Simulation summary

* monoclinic Ba$_3$Sr$_3$Sn$_2$PbGe$_3$ (space group No. 5): AM05 (remark: doubtful: it includes the strain energy of another functional's geometry) mixing energy relative to BaSrSnGe and BaSrPbGe in the Amm2 structure 0.227 meV atom⁻¹